## ZnBeSi2O6 (C2)
r²SCAN results
magnetic moment per atom: 0.0 μB per atom

## orthorhombic NaCo2O4 (Pmmn)
r²SCAN results
remark: the magnetic order is undecided
magnetic moment per atom: 0.0 μB per atom